Computed values

KYIn2I6 [R3, No. 146], Y_{In}^{×} center (site 1 of 2), 30-site supercell
functional: PBEsol
calculated largest eigenvalue gap in the neighborhood of the Fermi level: 1.633 eV
calculated energy separation between the highest filled and lowest empty states: 0.000 eV

LiCl [P63/mmc], neutral H interstitial, 48-atom cell
functional: HLE16
remark: doubtful
calculated largest eigenvalue gap in the neighborhood of the Fermi level: 3.881 eV
observed: undoped LiCl (phase not stated): band gap = 9.4 eV (minimum gap)

M-type LuTaO4, P_{O} center (4-fold site), 12.5% P-doped
functional: HSE06
calculated largest eigenvalue gap in the neighborhood of the Fermi level: 1.065 eV
calculated energy separation between the highest filled and lowest empty states: 0.000 eV

Zn4P6N12Se [I-43m, No. 217], O_{N} center, 1 out of 24
functional: HSE06
calculated largest eigenvalue gap in the neighborhood of the Fermi level: 5.396 eV
calculated energy separation between the highest filled and lowest empty states: 0.000 eV

RbK2SbBr6 [R3, No. 146], Te_{Br} center (site 2 of 2), 1 out of 18
functional: HISS
remark: doubtful
calculated largest eigenvalue gap in the neighborhood of the Fermi level: 1.794 eV

Cd3Hg4STe6 [Cm, No. 8], Li_{Hg} center (site 4 of 4), 12.5% Li-doped
functional: r2SCAN
calculated largest eigenvalue gap in the neighborhood of the Fermi level: 0.433 eV
calculated energy separation between the highest filled and lowest empty states: 0.000 eV

GaAl5P4As2 [P3m1, No. 156], Pb_{Ga} center, 1 out of 4
functional: LDA
calculated largest eigenvalue gap in the neighborhood of the Fermi level: 0.534 eV
calculated energy separation between the highest filled and lowest empty states: 0.000 eV

Cu2BiInSe4 [I-42m, No. 121]
functional: HSE06
calculated largest eigenvalue gap in the neighborhood of the Fermi level: 1.278 eV
calculated energy separation between the highest filled and lowest empty states: 1.278 eV